r2SCAN gives WMo (space group P21/m, no. 11) a minimum distance from W to any other atom of 2.733 Å.
r2SCAN gives WAlO4 (space group P21/c, no. 14) a minimum distance from W to any other atom of 1.939 Å.
r2SCAN predicts that VW (space group P21/m, no. 11) has a minimum distance from W to any other atom of 2.593 Å.